crystal; symmetry; system; functional; remark; result
ordered Mg0.5Cd0.5B2; Pmmm, No. 47; -; DFT (r2SCAN); -; "density 4.834 g/cm³; mean distance to the nearest neighbour 2.034 Å; mean distance from Mg to its 12 nearest neighbours 2.570 Å; mean distance from Cd to its 12 nearest neighbours 2.578 Å"
Mg-Hf-Sn compound MgHf2Sn; P4/mmm, No. 123; -; PET-OMAD-S (machine-learned potential); without LO-TO splitting; highest zone-center phonon frequency 259 cm⁻¹
hexagonal magnesium boron nitride; -; (0001) plane strained biaxially by -0.75%; DFT (r2SCAN); -; lowest optical phonon at the zone centre (negative if imaginary) 53.23 cm⁻¹
Cs2Zn2AsSb; P-6m2, No. 187; -; DFT-PBEsol; -; "shear modulus (Hill average) 17.72 GPa; Young's modulus (Hill average) 44.16 GPa; elastic constant C11 70.17 GPa; elastic constant C12 28.35 GPa; elastic constant C13 8.38 GPa; elastic constant C33 44.03 GPa"